Simulation summary

formula & system & functional & remark & result \\
\hline
free-standing (001) slab of antipolar orthorhombic (Pbca) Hf0.5Zr0.5O2 with 6 cation layers & indexed with a = 10.0 Å, b = 5.2 Å, c = 5.1 Å, alternating Hf/Zr planes, -1.5% in-plane biaxial strain, unpassivated & r2SCAN+rVV10 & the same calculation in HSE06 missed its lab check; the k-mesh can miss a band edge & ionisation energy (from the bulk band edge, mean of both faces) 7.67 eV \\
vacuum-separated HfO2 (-101) slab containing 8 cation layers and constructed from the monoclinic structure (space group P21/c) & biaxial strain ε = -3%, bare surfaces & r2SCAN+rVV10 & the same calculation in HSE06 missed its lab check; the k-mesh can miss a band edge & ionisation energy (from the bulk band edge, mean of both faces) 6.91 eV \\
free-standing ZrO2 slab (parent phase: polar orthorhombic Pca21, orientation: (001), cation layers: 2) & P ∥ c, 2 H2O(ads) per face and 1 H⁺ transferred (+ face → − face) per 27 Å² cell & r2SCAN+rVV10 & not checked against measurements; sensitive to the arrangement of H; the k-mesh can miss a band edge & ionisation energy (polarization's positive face) 6.12 eV; ionisation energy (polarization's negative face) 5.76 eV; electron affinity (polarization's positive face) 1.69 eV; electron affinity (polarization's negative face) 1.32 eV; computed band gap (counting any surface states) 4.4 eV \\
a free-standing (11-20) film of 10 cation layers cut from wurtzite (P63mc) ZnO & with 3 H2O taken up on each face per 29 Å² cell & r2SCAN+rVV10 & not checked against measurements; some molecules are loosely bound and turn easily; sensitive to the arrangement of H; the k-mesh can miss a band edge & ionisation energy (mean of both faces) 5.45 eV; electron affinity (mean of both faces) 3.87 eV; computed band gap (counting any surface states) 1.6 eV \\
free-standing (110)-cut membrane of rutile-structured SnO2 (P42/mnm) comprising 4 cationic layers & 2×1 cell of area 43 Å², 2 O on each side replaced one-for-one with NH & one-shot HSE06 on r2SCAN+rVV10 orbitals and geometries & not checked against measurements; sensitive to the arrangement of H; the k-mesh can miss a band edge & ionisation energy (mean of both faces) 6.68 eV \\
isolated slab with 6 metal-atom layers built from bulk P42/nmc HfO2 in the (101) orientation & hkl for a 3.6 × 3.6 × 5.2 Å cell, adsorbate-free, 2 Hf → Y substitution + 1 O vacancy per 45 Å² cell, Y in cation layer 2 (surface = 1) & r2SCAN+rVV10 & not checked against measurements; the doped film is only metastable; the k-mesh can miss a band edge & ionisation energy (face near the dopants) 6.01 eV; ionisation energy (far face) 7.16 eV; electron affinity (face near the dopants) 1.86 eV; electron affinity (far face) 3.00 eV; computed band gap (counting any surface states) 4.2 eV \\
a free-standing (110) film of 10 cation layers cut from rock salt (Fm-3m) MgO & 2×2 cell, with 7 H2O taken up on each face per 50 Å² cell & r2SCAN+rVV10 & not checked against measurements; some molecules are loosely bound and turn easily; sensitive to the arrangement of H; the k-mesh can miss a band edge & ionisation energy (mean of both faces) 6.96 eV; electron affinity (mean of both faces) 1.48 eV; computed band gap (counting any surface states) 5.5 eV \\
freestanding 6-cation-layer (-201) slab cleaved from bulk C2/m β-Ga2O3 & indexed with a = 12.2 Å, b = 3.0 Å, c = 5.8 Å, (2×1) slab, each surface with 2 adsorbed NH3 per 45 Å² & r2SCAN+rVV10 & not checked against measurements; sensitive to the arrangement of H; the k-mesh can miss a band edge & ionisation energy (mean of both faces) 4.52 eV; electron affinity (mean of both faces) 1.44 eV; computed band gap (counting any surface states) 3.1 eV \\